Crystal & Symmetry & Case & Functional & Result \\
\hline
Ir3Ni5Si8 & Cm, #8 & Ru(Ir) (6-fold site), 1 in every 6 substituted & r2SCAN & ΔE_sub 0.33 eV \\
A15 Nb3Te & - & N(Te), 1 in every 8 substituted & mBEEF & N(E) within ~0.4 eV of E_F 0.538 states/eV per atom \\